Calculated properties

We ran ωB97M-V/C-PCM//B3LYP-D4 on the aqueous cleavage of the Si-Si bond of SiF-Si at a corner of a ten-atom cage cut from silicon and capped with H, as on a (111) face (a cluster model of silicon) by F⁻ with NH4⁺ (3 additional explicit water molecules, 1 M preassociated etchant, associative pathway) (remark: this method missed its lab check; B3LYP-D4 and ωB97M-V disagree, so the saddle may be misplaced) and found that its ΔG‡ at 25 °C (maximum rise in G from the reactants or any prior minimum) is 76.7 kJ mol⁻¹ and its log10 k (Eyring, per bond, k in s⁻¹, 25 °C, 1 M preassociated etchant) is -0.6.
We ran LC-ωPBE-D3(BJ)/SMD//B3LYP-D4 on breaking of the Si-O bond in Si((CH2)3NH2)(OH)2-OSiH3 by H3PO4 in water (a low-k film or silane monolayer modelled as a cluster) (with 3 extra explicit water molecules and 1 M etchant, via an associative route) (remark: this method missed its lab check) and found that its ΔG‡ at 25 °C (maximum rise in G from the reactants or any prior minimum) is 47.9 kJ mol⁻¹ and its log10 of the pseudo-first-order Eyring rate constant per bond in s⁻¹ at 25 °C and 1 mol/L etchant is 4.4.
When the aqueous cleavage of the Si-C bond of SiF3-CH2F (a cluster model of a low-k film, as made or after a plasma) by F⁻ (3 further explicit waters, etchant at 1 mol/L, an alternative to the lowest path found, associative path) is calculated with PBE0-D3(BJ)/SMD//B3LYP-D4 (remark: this method missed its lab check; rough, as a constrained structure stands in for a saddle), the ΔG‡ at 25 °C (maximum rise in G from the reactants or any prior minimum) is 122.3 kJ mol⁻¹.
When the aqueous Si(CH3)(OH)2-NHSiH3 + H2F3⁻ reaction (Si–N cleavage, SiCN cluster model) (with 3 extra explicit water molecules and 1 M etchant, via an associative route) is calculated with ωB97M-V/C-PCM//B3LYP-D4 (remark: this method missed its lab check; ωB97M-V's Si-N barriers are far below those from measured etch rates), the ΔG‡ at 25 °C (maximum rise in G from the reactants or any prior minimum) is 66.9 kJ mol⁻¹ and the log10 of the pseudo-first-order Eyring rate constant per bond in s⁻¹ at 25 °C and 1 mol/L etchant is 1.1.
We ran r2SCAN-D4/SMD//B3LYP-D4 on the aqueous cleavage of the Mo-O bond of MoO2(OH)-OMoO2OH (a cluster model of MoO3) by OH⁻ (1 further explicit water, etchant at 1 mol/L, hydrolysis) (remark: this method missed its lab check; the metal has fewer neighbors than in many solids, so may react far more easily than its film; the metal may hold too few waters; with so few waters the barrier may be far off; ωB97M-V's barriers on metals are below measured ones; forms with a further bridge, which can be much lower, were left out) and found that its ΔG‡ at 25 °C (maximum rise in G from the reactants or any prior minimum) is 19.4 kJ mol⁻¹ and its log10 of the pseudo-first-order Eyring rate constant per bond in s⁻¹ at 25 °C and 1 mol/L etchant is 9.4.
When the splitting of the Si–N linkage of Si(NHSiH3)(NH2)2-NH2 (a molecular model of silicon nitride) by a pair of HF molecules in aqueous media (3 additional explicit water molecules, 1 M preassociated etchant, associative pathway) is calculated with LC-ωPBE-D3(BJ)/SMD//B3LYP-D4 (remark: this method missed its lab check; ωB97M-V's Si-N barriers are far below those from measured etch rates), the largest free energy barrier at 25 °C measured from the reactants or any preceding on- or off-pathway minimum is 45.0 kJ mol⁻¹ and the log10 k (Eyring, per bond, k in s⁻¹, 25 °C, 1 M preassociated etchant) is 4.9.
When the cleavage of the Si-N bond in Si(NHSiH3)F2-NHSiH3 (Si3N4 cluster model) by aqueous F⁻ in the presence of NH4⁺ (3 additional explicit waters, 1 M preassociated etchant, second alternative path, associative mechanism) is calculated with LC-ωPBE-D3(BJ)/SMD//B3LYP-D4 (remark: this method missed its lab check; ωB97M-V's Si-N barriers are far below those from measured etch rates), the ΔG‡ at 25 °C (maximum rise in G from the reactants or any prior minimum) is 54.0 kJ mol⁻¹.
We ran ωB97M-V/C-PCM//B3LYP-D4 on the Si(GeH3)(OH)2-GeH3 + H2O2 reaction in water (Si–Ge bond oxidation, cluster model of SiGe) (2 additional explicit water molecules, 1 M etchant, stepwise oxidation) (remark: this method missed its lab check; a lower path may exist; ωB97M-V's barriers for Ge and SiGe are far above those from measured etch rates) and found that its ΔG‡ at 25 °C (maximum rise in G from the reactants or any prior minimum) is 100.7 kJ mol⁻¹ and its log10 of the pseudo-first-order Eyring rate constant per bond in s⁻¹ at 25 °C and 1 mol/L etchant is -4.9.
We ran LC-ωPBE-D3(BJ)/SMD//B3LYP-D4 on the aqueous cleavage of the Si-O bond of Si(OH)3-OSO2OH (a cluster model of SiO2 in sulfuric acid) by H2PO4⁻ (3 further explicit waters, etchant at 1 mol/L, associative path) (remark: this method missed its lab check) and found that its ΔG‡ at 25 °C (maximum rise in G from the reactants or any prior minimum) is 28.1 kJ mol⁻¹ and its log10 of the pseudo-first-order Eyring rate constant per bond in s⁻¹ at 25 °C and 1 mol/L etchant is 7.9.
We ran ωB97M-V/SMD//B3LYP-D4 on Si(GeH3)(OH)2–GeH3 + H2O (aqueous Si–Ge cleavage, SiGe cluster model) (in pure water, 6 extra waters treated explicitly, direct reaction without adduct formation, not the most favorable pathway found) (remark: this method missed its lab check; ωB97M-V's barriers for Ge and SiGe are far above those from measured etch rates) and found that its ΔG‡ at 25 °C (maximum rise in G from the reactants or any prior minimum) is 74.5 kJ mol⁻¹.
When the aqueous cleavage of the Ge-H bond of Ge(SiH3)3-H (a cluster model of SiGe) by acid hydrolysis with H3O⁺ (3 further explicit waters, etchant at 1 mol/L, direct path with no adduct) is calculated with PBE0-D3(BJ)/SMD//B3LYP-D4 (remark: this method missed its lab check; ωB97M-V's barriers for Ge and SiGe are far above those from measured etch rates), the ΔG‡ at 25 °C (maximum rise in G from the reactants or any prior minimum) is 149.3 kJ mol⁻¹ and the log10 of the pseudo-first-order Eyring rate constant per bond in s⁻¹ at 25 °C and 1 mol/L etchant is -13.4.
We ran ωB97M-V/SMD//B3LYP-D4 on the H3PO4 etching step on Si(OH)2-O in the Si(OH)2O(SiH2O)3 ring model of SiO2, cleaving its Si-O bond in water (3 additional explicit water molecules, 1 M etchant, associative pathway, not the lowest path found) (remark: this method missed its lab check) and found that its ΔG‡ at 25 °C (maximum rise in G from the reactants or any prior minimum) is 76.6 kJ mol⁻¹.
When Zr–O bond cleavage in Zr(OH)3-OZr(OH)3 (a cluster model of ZrO2) by HF in aqueous solution (6 additional explicit waters, etchant concentration 1 mol/L, via initial coordination of the entering group to the metal) is calculated with LC-ωPBE-D3(BJ)/SMD//B3LYP-D4 (remark: this method missed its lab check; the vibrations don't confirm a saddle; the metal has fewer neighbors than in many solids, so may react far more easily than its film; the metal may hold too few waters; ωB97M-V's barriers on metals are below measured ones; forms with a further bridge, which can be much lower, were left out), the ΔG‡ at 25 °C (maximum rise in G from the reactants or any prior minimum) is 46.3 kJ mol⁻¹ and the log10 of the pseudo-first-order Eyring rate constant per bond in s⁻¹ at 25 °C and 1 mol/L etchant is 4.7.
When the Si–N bond-breaking reaction between H2F3⁻ and a cluster mimicking silicon nitride (Si(OH)F2-NHSiH3) under aqueous conditions (with 3 extra explicit water molecules and 1 M etchant, via an associative route) is calculated with PBE0-D3(BJ)/SMD//B3LYP-D4 (remark: this method missed its lab check; ωB97M-V's Si-N barriers are far below those from measured etch rates), the ΔG‡ at 25 °C (maximum rise in G from the reactants or any prior minimum) is 31.5 kJ mol⁻¹ and the log10 of the pseudo-first-order Eyring rate constant per bond in s⁻¹ at 25 °C and 1 mol/L etchant is 7.3.
When Si–O bond cleavage in Si(OH)2F-OSiH3 (a cluster model of SiO2) by H3PO4 in aqueous solution (+1 explicit H2O, [etchant] = 1 M, associative route) is calculated with r2SCAN-D4/SMD//B3LYP-D4 (remark: this method missed its lab check), the ΔG‡ at 25 °C (maximum rise in G from the reactants or any prior minimum) is 50.1 kJ mol⁻¹ and the log10 of the pseudo-first-order Eyring rate constant per bond in s⁻¹ at 25 °C and 1 mol/L etchant is 4.0.
We ran r2SCAN-D4/SMD//B3LYP-D4 on the aqueous cleavage of the Si-Si bond of SiF3-Si(OH)3 (a cluster model of silicon) by HF2⁻ (3 further explicit waters, etchant at 1 mol/L, associative path) (remark: this method missed its lab check) and found that its ΔG‡ at 25 °C (maximum rise in G from the reactants or any prior minimum) is 74.2 kJ mol⁻¹ and its log10 of the pseudo-first-order Eyring rate constant per bond in s⁻¹ at 25 °C and 1 mol/L etchant is -0.2.
We ran r2SCAN-D4/SMD//B3LYP-D4 on Si–O bond hydrolysis of SiH2(SiH3)–OH (Si cluster model) in water (in pure water, 3 extra waters treated explicitly, direct reaction without adduct formation, not the most favorable pathway found) (remark: this method missed its lab check) and found that its ΔG‡ at 25 °C (maximum rise in G from the reactants or any prior minimum) is 75.9 kJ mol⁻¹.
We ran PBE0-D3(BJ)/SMD//B3LYP-D4 on H2O2-mediated oxidation of the Ge–Ge bond of Ge(GeH3)(SiH3)(OH)-GeH3 (a molecular model of SiGe) in water (with 3 more explicit water molecules and 1 mol dm⁻³ etchant, oxidation in more than one step, not the most favourable route found) (remark: this method missed its lab check; ωB97M-V's barriers for Ge and SiGe are far above those from measured etch rates) and found that its ΔG‡ at 25 °C (maximum rise in G from the reactants or any prior minimum) is 134.5 kJ mol⁻¹.
We ran r2SCAN-D4/SMD//B3LYP-D4 on the hydrolytic scission of the Si–O linkage of SiF3-OSi(NH2)3, a molecular model of silicon oxynitride, facilitated by H3PO4 in aqueous medium (3 additional explicit water molecules, 1 M etchant, associative pathway, not the lowest path found) (remark: this method missed its lab check; rough, as a constrained structure stands in for a saddle) and found that its ΔG‡ at 25 °C (maximum rise in G from the reactants or any prior minimum) is 37.8 kJ mol⁻¹.
When the aqueous cleavage of the Ge-O bond of Ge(GeH3)3-OH (a cluster model of germanium) by OH⁻ (with 3 extra explicit water molecules and 1 M etchant, via an associative route) is calculated with PBE0-D3(BJ)/SMD//B3LYP-D4 (remark: this method missed its lab check; rough, as its top isn't a saddle), the ΔG‡ at 25 °C (maximum rise in G from the reactants or any prior minimum) is 40.2 kJ mol⁻¹ and the log10 of the pseudo-first-order Eyring rate constant per bond in s⁻¹ at 25 °C and 1 mol/L etchant is 5.7.
When the aqueous cleavage of the Si-N bond of Si(NH2)(OH)2-NH2 (a cluster model of silicon nitride) by H2F3⁻ (3 further explicit waters, etchant at 1 mol/L, associative path) is calculated with ωB97M-V/C-PCM//B3LYP-D4 (remark: this method missed its lab check; ωB97M-V's Si-N barriers are far below those from measured etch rates), the ΔG‡ at 25 °C (maximum rise in G from the reactants or any prior minimum) is 28.1 kJ mol⁻¹ and the log10 of the pseudo-first-order Eyring rate constant per bond in s⁻¹ at 25 °C and 1 mol/L etchant is 7.9.
We ran LC-ωPBE-D3(BJ)/SMD//B3LYP-D4 on the aqueous cleavage of the In-P bond of In(OH)2(H2O)-PH2 (a cluster model of InP) by acid hydrolysis with H3O⁺ (1 further explicit water, etchant at 1 mol/L, hydrolysis) (remark: this method missed its lab check; the metal has fewer neighbors than in many solids, so may react far more easily than its film; the metal may hold too few waters; with so few waters the barrier may be far off; ωB97M-V's barriers on metals are below measured ones) and found that its ΔG‡ at 25 °C (maximum rise in G from the reactants or any prior minimum) is 93.3 kJ mol⁻¹ and its log10 of the pseudo-first-order Eyring rate constant per bond in s⁻¹ at 25 °C and 1 mol/L etchant is -3.6.
When the aqueous cleavage of the Si-C bond of SiF3-C≡CH (a cluster model of a low-k film, as made or after a plasma) by water (3 further explicit waters, in pure water, associative path) is calculated with DLPNO-CCSD(T)/CBS//B3LYP-D4 plus ωB97M-V/SMD solvation (remark: this method missed its lab check), the ΔG‡ at 25 °C (maximum rise in G from the reactants or any prior minimum) is 93.6 kJ mol⁻¹ and the log10(k_Eyring/s⁻¹) per bond at 25 °C in pure water is -3.6.
We ran r2SCAN-D4/SMD//B3LYP-D4 on SiH2(GeH3)-H + H2O2 + HF in water, oxidation at the Si-H bond (cluster model of SiGe) (3 additional explicit waters, 1 M preassociated etchant, alternative (not the lowest) path, one-step oxidation) (remark: this method missed its lab check) and found that its ΔG‡ at 25 °C (maximum rise in G from the reactants or any prior minimum) is 101.8 kJ mol⁻¹.
When the aqueous cleavage of the Zn-O bond of Zn(OH)(H2O)2-OSn(OH)3 (a cluster model of an oxide of In, Ga, Zn or Sn, such as IGZO or ITO) by H2O2 (keeping its O-O bond) (3 further explicit waters, etchant at 1 mol/L, a path on which the metal first binds the new group) is calculated with LC-ωPBE-D3(BJ)/SMD//B3LYP-D4 (remark: this method missed its lab check; the metal has fewer neighbors than in many solids, so may react far more easily than its film; the metal may hold too few waters; ωB97M-V's barriers on metals are below measured ones; forms with a further bridge, which can be much lower, were left out), the ΔG‡ at 25 °C (maximum rise in G from the reactants or any prior minimum) is 41.7 kJ mol⁻¹ and the log10 of the pseudo-first-order Eyring rate constant per bond in s⁻¹ at 25 °C and 1 mol/L etchant is 5.5.
We ran LC-ωPBE-D3(BJ)/SMD//B3LYP-D4 on the aqueous cleavage of the W-O bond of WO2(OH)-OWO2OH (a cluster model of WO3) by H3PO4 (6 further explicit waters, etchant at 1 mol/L, a path on which the metal first binds the new group) (remark: this method missed its lab check; the vibrations don't confirm a saddle; the metal has fewer neighbors than in many solids, so may react far more easily than its film; the metal may hold too few waters; ωB97M-V's barriers on metals are below measured ones; forms with a further bridge, which can be much lower, were left out) and found that its ΔG‡ at 25 °C (maximum rise in G from the reactants or any prior minimum) is 38.7 kJ mol⁻¹ and its log10 of the pseudo-first-order Eyring rate constant per bond in s⁻¹ at 25 °C and 1 mol/L etchant is 6.0.
We ran LC-ωPBE-D3(BJ)/SMD//B3LYP-D4 on the aqueous oxidation of the Si-Ge bond of SiH2(GeH3)-GeH3 (a cluster model of SiGe) by peracetic acid with HF (3 further explicit waters, etchant at 1 mol/L, its parts already together, an alternative to the lowest path found, multistep oxidation) (remark: this method missed its lab check; rough, as a constrained structure stands in for a saddle; ωB97M-V's barriers for Ge and SiGe are far above those from measured etch rates) and found that its ΔG‡ at 25 °C (maximum rise in G from the reactants or any prior minimum) is 136.4 kJ mol⁻¹.
When SiF3–OSiH3 + H2O (aqueous Si–O cleavage, SiO2 cluster model) (no added explicit water, 1 mol L⁻¹ etchant, associative reaction path) is calculated with ωB97M-V/SMD//B3LYP-D4 (remark: this method missed its lab check), the ΔG‡ at 25 °C (maximum rise in G from the reactants or any prior minimum) is 112.0 kJ mol⁻¹ and the log10(k_Eyring/s⁻¹) per bond at 25 °C in pure water is -6.8.
When the aqueous cleavage of the Zr-O bond of ZrF3-OSi(OH)3 (a cluster model of a silicate of Zr) by HCl (3 further explicit waters, etchant at 1 mol/L, its parts already together, an alternative to the lowest path found, a path on which the metal first binds the new group) is calculated with ωB97M-V/C-PCM//B3LYP-D4 (remark: this method missed its lab check; the metal has fewer neighbors than in many solids, so may react far more easily than its film; the metal may hold too few waters; ωB97M-V's barriers on metals are below measured ones; forms with a further bridge, which can be much lower, were left out), the ΔG‡ at 25 °C (maximum rise in G from the reactants or any prior minimum) is 53.7 kJ mol⁻¹.
We ran ωB97M-V/C-PCM//B3LYP-D4 on Ge–Si bond cleavage in Ge(SiH3)(OH)2-SiH3 (a cluster model of SiGe) by HF in aqueous solution (no added explicit waters, c(etchant) = 1 mol dm⁻³, adduct-free direct pathway) (remark: this method missed its lab check; ωB97M-V's barriers for Ge and SiGe are far above those from measured etch rates) and found that its ΔG‡ at 25 °C (maximum rise in G from the reactants or any prior minimum) is 178.9 kJ mol⁻¹ and its log10 of the pseudo-first-order Eyring rate constant per bond in s⁻¹ at 25 °C and 1 mol/L etchant is -18.6.
We ran PBE0-D3(BJ)/SMD//B3LYP-D4 on the aqueous cleavage of the Si-N bond of SiF3-NHSi(NH2)3 (a cluster model of silicon nitride) by H3PO4 (3 further explicit waters, etchant at 1 mol/L, an alternative to the lowest path found, associative path) (remark: this method missed its lab check; ωB97M-V's Si-N barriers are far below those from measured etch rates) and found that its ΔG‡ at 25 °C (maximum rise in G from the reactants or any prior minimum) is 44.6 kJ mol⁻¹.
We ran ωB97M-V/SMD//B3LYP-D4 on the aqueous SiF3-OSiH3 + OH⁻ reaction (Si–O cleavage, SiO2 cluster model) (with 6 extra explicit water molecules and 1 M etchant, via an associative route) (remark: this method missed its lab check) and found that its ΔG‡ at 25 °C (maximum rise in G from the reactants or any prior minimum) is 52.5 kJ mol⁻¹ and its log10 of the pseudo-first-order Eyring rate constant per bond in s⁻¹ at 25 °C and 1 mol/L etchant is 3.6.